1. CdTl2RbF5 [Immm]: r2SCAN meta-GGA volume 20 Å³/atom
2. In2TlK3Cl6 [C2/m]: r2SCAN+rVV10 shifted to the HSE06 gap refractive index at long wavelengths 1.85, electronic permittivity 3.43, refractive index at 589 nm 1.91, birefringence at long wavelengths 0.008, birefringence at 589 nm 0.006, Abbe number 19
3. SrB6 [Pm-3m]: r2SCAN meta-GGA volume 10 Å³/atom
4. KAgZn2Cl6 [C2/c]: r2SCAN+rVV10 mean Bader basin volume (K) 20.7 Å³, mean Bader basin volume (Ag) 21.4 Å³, mean Bader basin volume (Zn) 12.7 Å³, mean Bader basin volume (Cl) 32.2 Å³
5. Co2YSiP [I4mm]: r2SCAN meta-GGA (remark: metallic, and in good metals electrons carry most of the heat) bulk over shear modulus 1.49, longitudinal sound speed 6.83 km/s, transverse sound speed 4.07 km/s, mean sound speed 4.50 km/s, Debye temperature 555 K, minimum lattice thermal conductivity 1.4 W/(m K)
6. AgMnSrP [P4/nmm]: r2SCAN meta-GGA bulk modulus 50 GPa
7. U2TlK3Te6 [C2/m]: r2SCAN+rVV10 electron mass (along b) 29 m_e, electron mass (at 23° from the normal to the ab plane) 44 m_e
8. monazite CePO4: r2SCAN+U elastic constant (C11) 257 GPa, elastic constant (C12) 74.2 GPa, elastic constant (C13) 72.8 GPa, elastic constant (C22) 209 GPa, elastic constant (C23) 74.3 GPa, elastic constant (C33) 186 GPa
9. WNa2CsBr8 [P-1]: r2SCAN+U+rVV10 site moments (W) 0.79 μB
10. CdCN3H6Br3 [C2/c]: r2SCAN+rVV10 distance to the next valence band 0.04 eV
11. Na2AcScTe4 [P2/m]: r2SCAN + spin-orbit coupling valence split off energy 0.87 eV, valence spin splitting 0.00 meV, valence spin splitting coefficient α 0.00 eV Å, conduction spin splitting 0.00 meV, conduction spin splitting coefficient α 0.00 eV Å
12. CsTbP4O12 [P21]: r2SCAN meta-GGA (remark: 4f levels left out) calculated least direct gap slope with log volume -2.04 eV, hydrostatic bulk modulus 57.2 GPa
13. SnFeBa2O6 [Fm-3m]: r2SCAN+U interband ε2 (3 eV) 2.4, interband ε2 (5 eV) 1.3
14. Zn3Ni4Ti2 [C2/m]: r2SCAN meta-GGA shear modulus 59.2 GPa, Young's modulus 159 GPa, Poisson ratio 0.34, density 7.84 g/cm³, hydrostatic bulk modulus 166 GPa, universal anisotropy index 2.7
15. PtFe7N2 [Fm-3m]: r2SCAN meta-GGA net moment 1.9 μB/atom
16. ZnAu2Mg [Fm-3m]: r2SCAN meta-GGA states at the Fermi level 0.24 per eV per atom
17. C16H13NO5S2Se [P21]: r2SCAN+rVV10 electron mass (along a) 3.5 m_e, electron mass (along b) 21 m_e
18. Sn3Rh2Y2 [C2/m]: r2SCAN meta-GGA mean interband ε2 from 800 to 2500 nm 28
19. Y13La3O24 [P1]: r2SCAN meta-GGA electrons per atom (filled shells, O 2p) 4.9, band centre from the valence band top (filled shells, O 2p) -1.32 eV
20. Ge4TeSe3 [R3m]: r2SCAN+rVV10 mean Bader charge (Ge) 0.61 e, mean Bader charge (Te) -0.38 e, mean Bader charge (Se) -0.68 e
21. Cu2Rb3CsAs2 [Pm]: r2SCAN+rVV10 energy of formation -0.4 eV/atom
22. ZnV2O9P2 [Pnma]: r2SCAN+U shifted to the HSE06 gap calculated onset above band gap 0.10 eV, onset of direct absorption at 10 per μm 3.40 eV, direct absorption at 589 nm 0.00 per μm, efficiency of an ideal solar cell 0.5 μm thick by direct absorption 9.2 %
23. MgPdAuGa [Pmmm]: r2SCAN meta-GGA interband ε2 (3 eV) 6.7, interband ε2 (5 eV) 5.2
24. MnAsO4 [Cmmm]: r2SCAN+U bulk over shear modulus 1.79, longitudinal sound speed 7.45 km/s, transverse sound speed 4.21 km/s, mean sound speed 4.68 km/s, Debye temperature 645 K, minimum lattice thermal conductivity 1.9 W/(m K)